r2SCAN predicts that an O atom (bonded to 3 Ga; 3.42 Å from the defect) at an O vacancy (charge +2; the missing O was bonded to 3 Ga; nearest metals Ga at 2.3 Å, Ga at 2.3 Å, Ga at 2.5 Å, Ga at 3.1 Å and Ga at 3.1 Å) in amorphous Ga2O3 (remark: not checked against measurements; a learned potential made the glass; without the cell's charged background, about 0.2 eV higher per unit of positive charge; with the core hole its sign may differ) has an initial-state O 1s core-level shift (CLS) from the mean O binding energy in the defect-free film of 0.31 eV and an O 1s binding energy shift in the initial-state approximation, relative to the same atom without the defect of 0.69 eV. HSE06 on r2SCAN geometries gives an O atom (bonded to 3 In and 1 Ga at 1.85 to 2.54 Å) in amorphous In-Ga mixed oxide with a molar In-to-Ga ratio of 2:1 (undefected host, quenched structure no. 7) (remark: such values missed their lab check; a learned potential made the glass) a ¹⁷O C_Q of 3.65 MHz. binary-encounter-Bethe (BEB) theory on G0W0 levels//ωB97X-D3(BJ) predicts that gaseous SnH3(tBu) (name: (tert-butyl)trihydridotin) (remark: not checked against measurements) has a k_ion (Maxwellian electrons, k_BT = 2 eV) of 4.2e-16 m³/s, a k_ion (Maxwellian electrons, k_BT = 3 eV) of 3.6e-15 m³/s, a k_ion (Maxwellian electrons, k_BT = 5 eV) of 2.4e-14 m³/s and a k_ion (Maxwellian electrons, k_BT = 10 eV) of 1.3e-13 m³/s. HSE06 on r2SCAN geometries predicts that an O atom (bonded to 3 Ga at 1.81 to 2.08 Å) in amorphous oxide with a metal composition of In:Ga:Zn = 1:4:1 (undefected host, quenched structure no. 4) (remark: such values missed their lab check; a learned potential made the glass) has a ¹⁷O C_Q of 5.38 MHz. r2SCAN predicts that Si on Ge's site next to a vacancy of O in rutile GeO2 in P42/mnm (charge +2, C2v symmetry, local vibrational mode: the only one, mainly a stretch of O-Si) has a mode kinetic energy fraction on O at 1.66 Å from the defect's Si of 0.67, a fractional contribution of the defect's silicon atom to the kinetic energy of the mode of 0.14 and a squared amplitude of the normalized mass-weighted eigenvector on an O atom close to the defect of 0.10. RPBE ΔSCF on r2SCAN+rVV10 geometries predicts that a C atom (in C3H9Si; bonded to 3 H and Si, and to Ti of the surface) of reacted SiMe3F (split into C3H9Si (on Si and Ti) and F (on Ti)) on bare C54-phase TiSi2(001) (adsorption density 0.64 nm⁻²) (remark: its lab check passed, but had no case like this; the thin slab distorts; the surface is metastable, as it has a lower form; other products may be lower) has a BE(C 1s) relative to the Fermi edge with single-line experimental calibration of 284.56 eV. PBE0-D3(BJ)//ωB97X-D3(BJ) predicts that the gas-phase protolysis Ru(Me-amd)2(CO)2 + (CH3)2NNH2 → Ru(CH3N(CH3)NH)(Me-amd)(CO)2 + HMe-amd (HMe-amd: N,N'-dimethylacetamidine, Me-amd: N,N'-dimethylacetamidinate) (remark: the same calculation in ωB97M-V missed its lab check on transition metals' reaction enthalpies) has a ΔH_r(T = 298 K) of 50.4 kJ mol⁻¹. harmonic transition-state theory on RPBE//rev-vdW-DF2 predicts that the reaction Ru(Me-amd)2(CO)2* → Ru(Me-amd)2(CO)* + CO* on Ru(0001) precovered with 15.7 Zn per nm² (1.59 nm² cell, Me-amd: N,N'-dimethylacetamidinate) (remark: may be too fast, as any rise to the separated fragments isn't counted; the reactant is unbound in this method, so this means little) has a decadic logarithm of the forward rate coefficient in s⁻¹ at 200 °C of -18.0, a decadic logarithm of the forward rate coefficient in s⁻¹ at 300 °C of -13.1 and a decadic logarithm of the forward rate coefficient in s⁻¹ at 400 °C of -9.7. r2SCAN predicts that diffusion of the pair of substitutional S and a vacancy on Cu sites along the (211) twin boundary in θ-CuAl2 (remark: not checked against measurements; the defect's lowest form includes an antisite, and might come apart) has a segregation energy relative to the same defect in bulk CuAl2 (negative = favourable) of -0.80 eV. HSE06 gives a strontium-on-zirconium substitution neighboring a carbon-on-oxygen substitution (SrZr–CO) in monoclinic zirconium oxide in P21/c, no. 14 (charge -1, spin 1/2, on the O site with 3 Zr at a mean 2.09 Å, about C1 symmetry, nucleus: Sr with 6 O at 2.29 to 2.50 Å, part of the defect, 2.9 Å from the atom with the most spin) (remark: the isotropic part lacks core polarization) an isotropic HFC of ⁸⁷Sr of 1.65 MHz and an axial part (A∥ − A_iso)/2 of the ⁸⁷Sr hyperfine interaction of -0.24 MHz. HISS + transition-state theory with r2SCAN prefactors gives H interstitial in 3:1:2 (In:Si:Zn) amorphous In-Si-Zn oxide (remark: a learned potential made the glass; the activation energy is too high, to judge by measurements on In-Ga-Zn oxides) a σ(E_a) of the defect diffusivity across samples, q = +1, T = 100–400 °C of 0.17 eV. r2SCAN predicts that the (0001) surface plane of molybdenum monophosphide (MoP) in P-6m2, no. 187 (WC-type structure, 15.9 Å slab, cut between atomic planes 1.59 Å apart, with P outermost on one side and Mo on the other, reconstructed in a cell of 6.47 × 6.47 Å at 60°, on the side cut with Mo outermost, for the Mo atom 1.70 Å below the outermost atom) has a net Bader charge of 0.59 e and a minimum Mo-P distance of 2.521 Å. r2SCAN+rVV10 on rescaled r2SCAN geometries gives an interstitial fluorine atom (F_i) in vanadium monocarbide (VC) in Fm-3m, no. 225 (F on the C site with the host atom pushed off it, p(F2) = 1 bar, assuming no compound formation) (remark: not checked against measurements; run without spin, though r2SCAN would give the crystal moments) a log10 of the fluorine solubility (atoms per host atom) at 100 °C of -2.6, a log10 of the fluorine solubility (atoms per host atom) at 400 °C of -3.0 and a log10 of the fluorine solubility (atoms per host atom) at 800 °C of -3.1. rev-vdW-DF2 predicts that the band of the O-H stretch of OH bonded to Hf and Si (one mode per cell) at the reacting site before the step Hf-O-H* + TiCl4 → Hf-O-TiCl3* + HCl (earlier: HfCl4 binds at O-H and loses Cl as HCl, then H2O replaces the grafted group's Cl with OH, releasing HCl (three times)) on α-cristobalite SiO2(101) with 4.9 single silanols per nm² (1.6 nm² cell) (remark: such values missed their lab check in r2SCAN+rVV10) has a harmonic normal-mode frequency of 3574 cm^-1. BEEF-vdW on rev-vdW-DF2 geometries predicts that an ordered monolayer of the alkyne C6H10 (R-C≡CH → RCC* + ½ H2, R = butyl) on bare Ir(111) surface (surface density 4.49 molecules per nm², 2 in each cell) (remark: not checked against measurements) has a substrate work function before coating of 5.72 eV. RPBE on PBEsol geometries gives sulfur replacing tantalum at the pure screw (1/2)⟨111⟩ dislocation in tantalum metal (Ta) in Im-3m, no. 229 (b = 1/2⟨111⟩, ξ ∥ ⟨111⟩, defect repeated periodically every 8.5 Å along the line) (remark: the same calculation in r2SCAN missed its lab check) a dislocation binding energy E_b (E_b > 0 means attraction) of 0.87 eV.